Ga3PAsSb (Cm) by PET-MAD-S 1.6 (machine-learned potential) → formation energy -0.3 eV per atom
LaY5Al4 (P4/mmm), (110) surface plane, 10.0 Å film by DFT (r2SCAN) → mean distance to the nearest neighbour 3.105 Å, distance between the film's outermost nuclei 8.034 Å, shortest distance between two atoms 2.998 Å
Ba3Mg2Zn (P4/mmm), (101) surface plane, 11.7 Å film by DFT (r2SCAN) → work function 2.6 eV
Co4Pt3 (I4/mmm), (100) surface plane, 5.3 Å film by MACE-MPA-0 (machine-learned potential) (remark: doubtful: the cells may differ in a second way, such as a distortion that only some of them made, so their differences needn't come from the stated change) → surface energy 1.9 J/m²
CrRu5Si4 (P4/mmm), (110) surface plane, 8.2 Å film by DFT (PBEsol) (remark: not the ground state) → density of states within about 0.2 eV of the Fermi level 0.559 states/eV per atom, spin polarisation near the Fermi level 23.85 %, largest spin moment on one atom 2.278 μB
AgCuTl2Cl6 (I4/mmm) by DFT (PBEsol) → density of states within about 0.2 eV of the Fermi level 0.213 states/eV per atom, shear modulus (Hill average) 10.31 GPa, Young's modulus (Hill average) 27.99 GPa, elastic constant C11 61.40 GPa, elastic constant C12 39.55 GPa, elastic constant C13 18.48 GPa
Au8CuGe2 (C2/m), (010) surface plane, 5.3 Å film by DFT-LDA (remark: doubtful: it includes the strain energy of another functional's geometry) → surface energy 1.4 J/m²
VFe2Pt2, (001) film, about 8 Å thick ({110} on the underlying tetragonal axes), with Ir for the outermost Pt by vdW-DF-C09 (remark: doubtful) → magnetic moment 0.9 μB per atom
Al6P3As2Sb (Cm), point defect Sb(Al)⁰ (site 2 of 6), 72-atom cell, from the pure elements by DFT (PBEsol) → formation energy 2.4 eV
CrPt4 (C2/m), neutral Pt vacancy (site 2 of 2), 30-atom cell, Cr-rich by MACE-MPA-0 (machine-learned potential) → formation energy 1.0 eV
CaScCuS2Te (Cmcm), point defect Te(S)⁰, 36-atom cell by DFT (r2SCAN) → largest shift of a host atom 0.261 Å
Cu3Si2 (R-3m) by r2SCAN+D4 → density of states within about 0.4 eV of the Fermi level 0.258 states/eV per atom
Ir5RhAl6 (Cmmm), point defect Rh(Ir)⁰ (site 2 of 3), 36-atom cell, from the pure elements by hybrid DFT (HSE06) (remark: doubtful: it includes the strain energy of another functional's geometry) → formation energy -0.4 eV
zinc-blende GaSb (F-43m), point defect Pt(Ga), 1 in 16 by PET-MAD-S 1.6 (machine-learned potential) → substitution energy 0.7 eV
LaSc2Ni (P4/mmm), (110) surface, 11.4 Å film by hybrid DFT (HSE06) → calculated band gap 0.0 eV
ordered Cd0.25Hg0.75Sn0.5Si0.5P2 (C2) by SG4 → energy of mixing from Hg2SnSiP4 and Cd2SnSiP4 in the Ama2 structure -0.355 meV/atom
GaAl5As2Sb4 (P3m1), point defect V(Ga)⁰, 48-atom cell by DFT (r2SCAN) → mean outward shift of the defect site's first shell of neighbours -0.244 Å, largest shift of a host atom 0.259 Å
Sc4Pt2AuAg (R-3m), (11-20) surface plane, 7.0 Å film by DFT (r2SCAN) → work function 3.6 eV
NbMo, slab model of the (110) surface, about 9 Å thick, with Ti for the outermost Nb by DFT (PBEsol) → mean distance to the nearest neighbour 2.634 Å, height between the outermost atoms 6.667 Å, distance from a replaced site to the nearest atom of the rest of the film 2.705 Å
NaGaO2 (Pna21) by HSE03 → calculated smallest direct gap 4.396 eV
MgMnSTe (Pmc21) by HSE12s → magnetic moment 1.2 μB per atom
ordered Hf2In0.5Ga0.5N (P-6m2), point defect C(N), 1 in 8 by DFT (PBEsol) → substitution energy 1.3 eV
IrCuZn6 (Pmm2), Li substituting for Zn (site 1 of 4), 1 in 24 by DFT (PBEsol) → density of states within about 0.4 eV of the Fermi level 0.302 states/eV per atom
MnSi2 (I4/mmm), (001) surface plane, 7.3 Å film by hybrid DFT (HSE06) → density of states within about 0.2 eV of the Fermi level 0.260 states/eV per atom, spin polarisation near the Fermi level -45.50 %, largest spin moment on one atom 2.828 μB